First-principles data

transition-state theory on r²SCAN+rVV10 predicts that the etch step HF(g) → F (on 1 Ga) + H (on 1 O) (HF splitting its H-F bond, starting over Ga and O) on fluorinated β-Ga2O3(010), with 2.9 terminal F and 8.7 bridging F per nm² (1.37 nm² slab model) (remark: not checked against measurements; a higher saddle may lie on the way; the surface is metastable, as it has a lower form) has a log10 reaction rate (s⁻¹ per free site, from gas, 1 Torr, 600 °C) of 4.4, a log10 of the forward rate constant (s⁻¹) at 25 °C, starting from the adsorbed reactant of -3.7, a log10 of the forward rate constant (s⁻¹) at 250 °C, starting from the adsorbed reactant of 3.5 and a log10 of the forward rate constant (s⁻¹) at 600 °C, starting from the adsorbed reactant of 7.4.
optB88-vdW//rev-vdW-DF2 predicts that adsorbed cyclo[C(CCH2)CHCHCHCH] on the Ru/Si-terminated CsCl-type RuSi(110) surface (remark: the same calculation in rev-vdW-DF2 missed its lab check) has an adsorption energy E_ads (negative = bound) of -2.35 eV and an E_form using CH4 gas and H2 gas as references of 7.74 eV.
PBEsol + Boltzmann transport with a constant relaxation time gives TaNi2Te3 (tantalum nickel telluride) (P21/m, monoclinic) (crystal structure from r2SCAN, cell edges b, a, c in order of increasing length) (remark: the same calculation in r2SCAN missed its lab check on Hall coefficients for a constant mean free path; without dispersion, so weakly bound layers or chains may lie too far apart; the mean Hall coefficient's sign depends on the scattering that is assumed; so anisotropic that a polycrystal's value can lie far from the mean) a low-field ordinary Hall constant at 295 K, averaged over field directions (positive if hole-like) of -9.86 ×10⁻¹⁰ m³/C.
r²SCAN+rVV10 predicts that acetylacetone (enol) adsorbed on hydroxylated monoclinic HfO2(-111), with 2.3 terminal OH and 2.3 bridging OH per nm² (associative (non-dissociative) adsorption at 0.76 nm⁻²) (remark: not checked against measurements; at best metastable, as a reacted form is lower in r2SCAN+rVV10; a bond of the surface opens) has an adsorption energy (negative if bound) of -1.52 eV.
r²SCAN+rVV10 predicts that 6-atom copper cluster on the (111) surface of copper (lowest-energy flat-lying configuration) has a closest Cu···Cu contact within the cluster of 2.45 angstrom, a distance to the nearest surface Cu atom of 2.38 angstrom, a q_B(cluster) of 0.03 e, a net spin magnetisation of the cluster by Hirshfeld partitioning of 0.0 Bohr magnetons and a cluster–substrate binding energy excluding the relaxation of the detached cluster (positive = bound) of 9.68 eV.
r2SCAN meta-GGA predicts that SrTiO3 (strontium titanium oxide) (Pm-3m, cubic) (cubic perovskite, (110)[1-10] shear, remaining stress components relaxed) (remark: in r2SCAN the structure is unstable, or nearly so, even before it's strained) has an elastic strain energy per atom at a shear strain of 1.4% of 0.9 meV/atom, an elastic strain energy per atom at a shear strain of 3.5% of 5.5 meV/atom, an elastic strain energy per atom at a shear strain of 7% of 21.9 meV/atom, an elastic strain energy per atom at a shear strain of 10.5% of 48.4 meV/atom, an elastic strain energy per atom at a shear strain of 14% of 84.0 meV/atom and an elastic strain energy per atom at a shear strain of 17.5% of 127.4 meV/atom.
r²SCAN+rVV10 gives the reaction Ga(CH3)3(g) + H* → Ga(CH3)2* + CH4(g) (exchange with a surface group; the two bonds swap partners) at a surface Si atom on H-covered Si(110) (1.25 nm² cell) a zero-point energy correction to the activation barrier from the adsorbed state of -0.01 eV, a ZPE correction to the TS energy (relative to separated reactants) of 0.03 eV, a zero-point vibrational energy (ZPVE) correction to the adsorption energy prior to reaction of 0.04 eV and a ZPE(separated products) − ZPE(separated reactants) of 0.09 eV.
LC-ωPBE-D3(BJ)/SMD//B3LYP-D4 predicts that the aqueous-phase reaction of GeH3-OH with HF and H3O⁺ that breaks the Ge–O bond (3 additional explicit water molecules, 1 M preassociated etchant, associative pathway) (remark: this method missed its lab check; rough, as its top isn't a saddle) has a Gibbs free energy of activation ΔG‡ at 25 °C for the greatest climb from the reactants or any previously reached minimum of 17.1 kJ mol⁻¹ and a log10 of the Eyring rate constant per bond (s⁻¹) at 25 °C and 1 M preassociated etchant of 9.8.
DFT (PBEsol) predicts that O at the Cu(111)/TiN(111) coincidence interface with Ti-terminated TiN (one solute per 0.66 nm² of interface, lattice-matched at 4:3 surface cells with a 30° twist, mismatch strain of -2.4% and -2.4% taken up by TiN) (remark: the same calculation in r2SCAN missed its lab check; an idealized interface, with no sites tried inside the TiN; the conductor would break within itself first) has a Rice-Wang strengthening energy per solute atom (positive = strengthening, negative = embrittling), solute remaining on the TiN surface of -2.71 eV.
LC-ωPBE-D3(BJ)/SMD//B3LYP-D4 predicts that the aqueous Ge–O cleavage reaction between F⁻ and Ge(OH)3-OSi(OH)3 (a molecular model of the oxide of SiGe) (associative attack at 1 molar etchant, with 3 more water molecules included explicitly) (remark: this method missed its lab check; the change with temperature is unreliable) has a common logarithm of the transition-state theory (TST) rate per bond per second in 1 molar etchant at 80 °C of 2.0.
r²SCAN+rVV10 predicts that wurtzite AlN alloyed with Sr and Sn at 8.33% and 8.33% of the cation sites, respectively (stress-free, Al40Sr4Sn4N48 SQS supercell, one configuration) has an effective coordination number of N of 3.7 and a mean bond length of nitrogen atoms of 1.919 angstrom.
DFT (PBEsol) predicts that CeO2 (cerium oxide) (Fm-3m, cubic) (CaF2-type, under uniaxial tensile stress along [111]) (remark: the same calculation in r2SCAN missed its lab check) has an ideal tensile strength (ITS, first local maximum in true stress) of 11.9 GPa.
LAK on r²SCAN geometries predicts that an O atom (bonded to 3 Ga; 2.46 Å from the defect) at an O vacancy (charge +2; the missing O was bonded to 3 Ga; nearest metals Ga at 1.7 Å, Ga at 2.1 Å, Ga at 2.2 Å, Ga at 2.4 Å and Ga at 3.2 Å) in amorphous In-Ga oxide (In:Ga = 1:5) (remark: such values missed their lab check; a learned potential made the glass) has a ¹⁷O quadrupole coupling constant (C_Q) of 3.59 MHz.
r²SCAN+rVV10 predicts that the reaction HCl(g) → HCl(surface, split or whole) on α-cristobalite SiO2(101) with 4.9 single silanols per nm², after adsorbing 0.6 HCl per nm² (1.63 nm² cell) (remark: not checked against measurements) has a mean energy of reaction for building up this coverage from zero of -0.49 eV.
ωB97M-V//ωB97X-D3(BJ) predicts that the gas-phase dissociative electron attachment e⁻ + SiI(NMe2)2 → Si(NMe2)2 + I⁻ (remark: not checked against measurements) has a 0 K thermochemical threshold energy of -1.60 eV.
r²SCAN+rVV10 gives polar orthorhombic (Pca2_1) ZrO2, La on 6.25% of cation sites, Ce on 3.12% of cation sites, compensating O vacancies on 1.56% of O sites (stress-free, Zr29La2CeO63 SQS supercell, one configuration) an effective coordination number of La of 6.7, a mean bond length of lanthanum atoms of 2.399 angstrom, an effective coordination number of Zr of 6.6, a mean bond length of zirconium atoms of 2.145 angstrom, an effective coordination number of Ce of 6.9 and a mean bond length of cerium atoms of 2.281 angstrom.